First-principles data

compound & symmetry & method & bulk modulus [GPa] \\
\hline
K$_{2}$O$_{6}$PaSb & Fm$\bar{3}$m, cubic & r²SCAN & 160 \\
BaBiSbTe & R3m, rhombohedral & r2SCAN+rVV10 & 41 \\